Calculated properties

monoclinic P21/c ZrO2 co-doped with Ba (6.25%) and Nb (12.5%) on the cation sublattice, stress-free, one quasi-random Zr26Nb4Ba2O64 cell
functional: r²SCAN+rVV10
average Bader charge of Nb: 2.85 e
average Bader charge of Zr: 2.68 e
average Bader charge of Ba: 1.54 e
average Bader charge of O: -1.31 e